Calculated properties

| Compound | System | Method | Result |
|---|---|---|---|
| gas-phase protolysis Ir(acac)3 + HI → Ir(acac)2I + Hacac | Hacac: acetylacetone (enol), acac: acetylacetonate | ωB97X-D3(BJ) | length of the reacting Ir–O bond in the first reactant 2.01 angstrom; Mayer bond order of the reacting Ir-O bond in the first reactant 1.12; q_Hirshfeld(Ir) in the first reactant 0.36 e; bond distance d(H–I) (reactant 2, reacting bond) 1.61 angstrom; H–I Mayer bond order in the second reactant (reacting bond) 0.99 |
| reactant complex of the gas-phase protolysis Ir(acac)(cod) + CH3CH(CH3)OH → Ir(CH3CH(CH3)O)(cod) + Hacac | singlet; Hacac: acetylacetone (enol), acac: acetylacetonate, cod: 1,5-cyclooctadiene | ωB97X-D3(BJ) | d(Ir–O) for the bond broken by the reaction 2.06 angstrom; Ir-O MBO (bond broken on reaction) 0.85; d(H–O) for the bond broken by the reaction 0.97 angstrom; H-O MBO (bond broken on reaction) 0.95; r_Ir–O (bond formed during the reaction) 3.93 angstrom; Mayer bond order of the Ir–O bond formed in the reaction 0.00 |